{"compound": "InGa2P2As", "space_group": "I-4m2", "system": "at 0.5 GPa", "method": "r²SCAN", "calculated band-gap energy [eV]": 1.21}
{"compound": "K2SnH6", "space_group": "P-3m1", "method": "DFT-LDA", "calculated band-gap energy [eV]": 0.49}
{"compound": "BaPtSn", "space_group": "P-6m2", "method": "rev-vdW-DF2", "calculated band-gap energy [eV]": 0.00}
{"compound": "ScTaAg8", "space_group": "P4/m", "method": "optB88-vdW", "calculated band-gap energy [eV]": 0.00}
{"compound": "ScAl4Sb2P3", "space_group": "P1", "method": "GW (G₀W₀@r²SCAN)", "calculated band-gap energy [eV]": 2.01}
{"compound": "HfMo", "space_group": "Cmme", "system": "on the lattice of TiMo", "method": "optPBE-vdW", "calculated band-gap energy [eV]": 0.00}
{"compound": "BaPbWO6", "space_group": "P312", "system": "at 2 GPa", "method": "TASK", "calculated band-gap energy [eV]": 2.14}
{"compound": "ordered Hg0.25Zn0.75Se0.25Te0.75", "space_group": "R3m", "system": "at 3 GPa", "method": "GGA-PBEsol", "calculated band-gap energy [eV]": 0.00}
{"compound": "ordered Sc0.25Al0.75N", "space_group": "Pm", "method": "HSE", "calculated band-gap energy [eV]": 4.92}
{"compound": "ordered Mg0.5Hg0.5SnP2", "space_group": "I-4", "system": "-0.8% uniaxial strain along [001]", "method": "WC", "calculated band-gap energy [eV]": 0.50}
{"compound": "zinc silicon nitride", "space_group": "I-42d", "system": "at 4.5 GPa", "method": "DD-RSH-CAM", "calculated band-gap energy [eV]": 5.38}
{"compound": "molybdenum disulfide", "space_group": "P-6m2", "method": "GLLB-SC", "calculated band-gap energy [eV]": 1.80}
{"compound": "AlBN2", "space_group": "Pmn21", "method": "DD-RSH-CAM", "calculated band-gap energy [eV]": 6.51}
{"compound": "SnBrI3", "space_group": "P21", "method": "HSE06+D3(BJ)", "calculated band-gap energy [eV]": 2.77}
{"compound": "NaRbZnS2", "space_group": "P3m1", "method": "BEEF-vdW", "calculated band-gap energy [eV]": 0.92}
{"compound": "MgLaZn2Ga", "space_group": "I-4m2", "method": "r²SCAN", "calculated band-gap energy [eV]": 0.00}